First-principles data

Task: estimate the HSE06 result for AlGaIn₂N₄ (Amm2, No. 38) (+0.5% uniaxial strain along [100]).
Answer: longest center-to-vertex distance in the Ga coordination polyhedron 1.977 Å and average Poisson strain -0.136 %

Q: What does r²SCAN give for AgCuGa₃Ni₃ (Pmm2, No. 25) (-0.75% biaxial strain in the (100) plane)?
A: The longest center-to-vertex distance in the Ga coordination polyhedron is 2.810 Å and the lattice strain Δd/d_0 of the (100) planes is 0.878 %.

Q: What does r²SCAN give for Sr4GaSi3 (Pmm2)?
A: The longest center-to-vertex distance in the Ga coordination polyhedron is 2.550 Å.

Q: What does r²SCAN give for GaNOZn (Pca2₁, No. 29) (-1.5% uniaxial strain along [100])?
A: The longest center-to-vertex distance in the Ga coordination polyhedron is 1.931 Å and the average Poisson strain is 0.450 %.